First-principles data

Ti-Al compound Ti2Al3 in P4/m, no. 83 by r2SCAN => energy of formation -0.46 eV/atom
F3NaO8Pr2S2 in C2/c, no. 15 by r2SCAN => energy of formation -2.80 eV/atom
strontium nickel silicide (SrNi2Si) in P6_3/mmc, no. 194 by r2SCAN => energy of formation -0.49 eV/atom
barium manganese scandium oxide (Ba3Mn2ScO9) in P-3m1, no. 164 by r²SCAN+U => energy of formation -2.72 eV/atom
Sc-Mg-Ru compound Sc4MgRu3 in P4/mmm, no. 123 by r2SCAN => energy of formation -0.51 eV/atom
sodium gallium tin fluoride (NaGaSn2F8) in P-1, no. 2 by r2SCAN => energy of formation -2.65 eV/atom
DyCoSi in Pnma by r2SCAN => energy of formation -0.69 eV/atom
C20H18Cr in P2_1/c, no. 14 by r²SCAN+rVV10 => energy of formation 0.01 eV/atom
Zr-Pt compound Zr5Pt in Cm, no. 8 by r2SCAN => energy of formation -0.34 eV/atom
Y2SnI2 in P-3m1 by r²SCAN+rVV10 => energy of formation -1.32 eV/atom
AlNa3O8P2 in C2/m, no. 12 by r2SCAN => energy of formation -2.62 eV/atom
calcium silver fluoride (Ca2Ag3F8) in C2/m, no. 12 by r2SCAN => energy of formation -2.53 eV/atom
Ag-Au-Al compound Ag3Au4Al in P4/mmm, no. 123 by r2SCAN => energy of formation -0.15 eV/atom
molybdenum chromium boride (MoCr3B4) in Imm2, no. 44 by r2SCAN => energy of formation -0.43 eV/atom
Tm-Ni-In compound TmNiIn in P-62m, no. 189 by r2SCAN => energy of formation -0.57 eV/atom
C12H12N4O7 in P2_1, no. 4 by r²SCAN+rVV10 => energy of formation -0.28 eV/atom